DFT results

According to r²SCAN+rVV10, a free-standing (101) film of 8 cation layers cut from tetragonal (P42/nmc) Hf0.5Zr0.5O2 (indexed on a 3.6 × 3.6 × 5.2 Å cell, Hf and Zr in alternate planes, with 4 × (O replaced by 2 F) on each face per 45 Å² cell) (remark: not checked against measurements; it may have no barrier to the lower form; only metastable) has an expansion (+) or contraction (−) of the 7–8 cation layer spacing relative to bulk (numbering starts at the face with the higher vacuum level) of 4.8 %.